We ran vdW-DF-cx on GaIn₂AsSb₂ [C2/m, monoclinic] (C2 order with 50% unlike pairs) and found that its density of states within about 0.4 eV of the Fermi level is 0.526 states/eV per atom and its energy relative to the Imm2 order is -4.716 meV/atom.